Crystal	Symmetry	Case	Method	Mean distance to the nearest neighbour [Å]	Distance between the film's outermost nuclei [Å]	Shortest distance between two atoms [Å]
Y3NiIn2Ga3(10-10) surface	P-62m, hexagonal	film 12.3 angstroms in thickness	r2SCAN meta-GGA	2.729	10.91	2.601